Calculated properties

Q: What does DFT-r2SCAN give for Mg3ZnO4 (space group Cmmm, #65) (+2.4% isotropic strain within the (001) plane)?
A: The energy relative to the unstrained cell is 12.18 meV/atom and the mean in-plane stress, positive in tension is 8.652 GPa.

Q: What does DFT-PBEsol give for Mg2Zn2STe2Se (space group Pm)?
A: The calculated band gap is 0.9 eV.

Q: What does DFT-r2SCAN give for IrPtAl2 (space group Cmmm, #65)?
A: The calculated band gap is 0.0 eV.

Q: What does DFT-PBEsol give for SrAcInO4 (space group I4mm)?
A: The formation energy is -2.6 eV/atom.